DFT results

At the r2SCAN with spin-orbit coupling level, Cs7SbTe2 (space group #11) shows a band gap with spin-orbit coupling in r2SCAN of 0.72 eV.